{"formula": "ordered Hf0.5Zr0.5O2", "sg": "Pc, No. 7", "case": "strontium–vacancy defect pair (Sr_Hf–V_O), polar orthorhombic phase, Hf and Zr in alternate (001) planes, charge +1, spin 1/2, on the O site with 2 Hf and 1 Zr at a mean 2.11 Å, about C1 symmetry, nucleus: Hf with 7 O at 2.09 to 2.23 Å, 3.81 Å from the atom with the most spin", "xc": "hybrid DFT (HSE06)", "remark": "this charge is never the stable one; the isotropic part lacks core polarization", "principal ¹⁷⁷Hf hyperfine value (smallest in size) [MHz]": -8.53, "principal ¹⁷⁷Hf hyperfine value (middle in size) [MHz]": -11.7, "principal ¹⁷⁷Hf hyperfine value (largest in size) [MHz]": -12.3}
{"formula": "HfO2", "sg": "Pca21", "case": "Si on Hf's site next to a vacancy of O, charge -3, spin 1/2, on the O site with 3 Hf at a mean 2.10 Å, about C1 symmetry, nucleus: Hf with 7 O at 2.06 to 2.26 Å, 5.48 Å from the atom with the most spin", "xc": "hybrid DFT (HSE06)", "remark": "hardly checked against measurements for such a metal; the electron may be partly the host's own; the orbital term is left out, and may be large; the isotropic part lacks core polarization", "principal ¹⁷⁷Hf hyperfine value (smallest in size) [MHz]": 19.2, "principal ¹⁷⁷Hf hyperfine value (middle in size) [MHz]": 19.9, "principal ¹⁷⁷Hf hyperfine value (largest in size) [MHz]": 21.6}